{"formula": "NiMo3Al2B4", "sg": "No. 8", "xc": "SOGGA", "mean atomic volume [Å³/atom]": 10.6}
{"formula": "Y2GaTe", "sg": "Cmcm", "xc": "PET-OMat-S (machine-learned potential)", "mean atomic volume [Å³/atom]": 26.6}
{"formula": "Sr2Ni2GeSi", "sg": "No. 99", "xc": "MACE-MPA-0 (machine-learned potential)", "remark": "doubtful: it relaxed to a cell whose proportions differ from the given one's by over 8%", "mean atomic volume [Å³/atom]": 22.9}
{"formula": "Ga2MnWO8", "sg": "No. 65", "xc": "DFT (r2SCAN)", "mean atomic volume [Å³/atom]": 10.2}
{"formula": "TiBr2 (titanium dibromide)", "sg": "No. 8", "xc": "r²SCAN+D3(BJ)", "mean atomic volume [Å³/atom]": 22.6}
{"formula": "SnPtTe4", "sg": "No. 2", "xc": "rev-vdW-DF2", "mean atomic volume [Å³/atom]": 28.9}
{"formula": "MgCd3Cu6Si2", "sg": "No. 156", "xc": "DFT (r2SCAN)", "mean atomic volume [Å³/atom]": 14.4}
{"formula": "NaLi3H4Se4", "sg": "No. 3", "xc": "hybrid DFT (HSE06)", "mean atomic volume [Å³/atom]": 20.0}
{"formula": "MgHgS2", "sg": "No. 26", "xc": "DFT (r2SCAN)", "mean atomic volume [Å³/atom]": 24.3}
{"formula": "PtPdIn", "sg": "No. 12", "xc": "PET-OMat-S (machine-learned potential)", "mean atomic volume [Å³/atom]": 17.1}
{"formula": "HBiSe2O6", "sg": "No. 9", "xc": "HSE06+D3", "mean atomic volume [Å³/atom]": 15.2}
{"formula": "La2Pd2Au3", "sg": "No. 12", "xc": "SOGGA", "mean atomic volume [Å³/atom]": 20.6}
{"formula": "Ni3Co", "sg": "No. 194", "xc": "BEEF-vdW", "mean atomic volume [Å³/atom]": 11.1}
{"formula": "Sr2VInAl2S8", "sg": "No. 111", "xc": "HISS", "mean atomic volume [Å³/atom]": 24.7}
{"formula": "WMo2CrC4", "sg": "No. 25", "xc": "MACE-MPA-0 (machine-learned potential)", "mean atomic volume [Å³/atom]": 9.9}
{"formula": "MnFePt2Ni7", "sg": "Cm", "xc": "DFT (r2SCAN)", "mean atomic volume [Å³/atom]": 12.0}